DFT results

Q: What does harmonic transition-state theory on RPBE//rev-vdW-DF2 give for the reaction HCOOH* → HCOO* + H* on Ru(10-15) precovered with 1.2 dmbd per nm² (1.69 nm² cell, dmbd: 2,3-dimethylbutadiene) (remark: an adsorbed state may be short-lived)?
A: The base-10 logarithm of the forward reaction rate constant in s⁻¹ at 200 °C is 12.3, the base-10 logarithm of the forward reaction rate constant in s⁻¹ at 300 °C is 12.6 and the base-10 logarithm of the forward reaction rate constant in s⁻¹ at 400 °C is 12.8.